Computed values

4H-SiC [P63mc], interstitial C next to interstitial C, 4H polytype, charge +1, spin 1/2, about Cs symmetry, nucleus: C with 4 Si at 1.80 to 1.90 Å, 2.8 Å from the atom with the most spin, mean of 2 alike
functional: HSE06
isotropic ¹³C hyperfine coupling a: 18.3 MHz
axial ¹³C hyperfine coupling b (A∥ = a + 2b): 7.19 MHz
net spin on the atom (in its Voronoi cell): 0.064 electrons
net s spin on the atom (in its PAW sphere): 0.004 electrons
net p spin on the atom (in its PAW sphere): 0.037 electrons